HSE06+D3 run on ZrSn2S4Se2 (Cm), +0.8% uniaxial strain along [010] finished: calculated E_gap = 1.28 eV